Computed values

| Compound | Symmetry | System | Functional | Remark | Result |
|---|---|---|---|---|---|
| SnSiGe2O8 | P2 | - | DFT-PBEsol | - | polycrystalline shear modulus in the Voigt-Reuss-Hill approximation 121.1 GPa; Hill-averaged Young's modulus 310.3 GPa; frequency of the highest optical mode at Γ in the computed cell 802.4 cm⁻¹; E_mix (ref. SnGe3O8 and SnSi3O8, both P2) -7.018 meV atom⁻¹; Poisson's ratio (Voigt–Reuss–Hill average) 0.281; longitudinal acoustic velocity (polycrystalline average) 8.063 km s⁻¹ |
| HfZrS3Se | P3m1 | I substituting for S (site 1 of 3), 1 in 12 | DFT-r2SCAN | doubtful: the moment doesn't fit the electron count, so bands are partly filled on this k-mesh | calculated maximum bandgap in the neighbourhood of the Fermi energy 0.582 eV; calculated energy of the lowest unoccupied state relative to the highest occupied state 0.000 eV |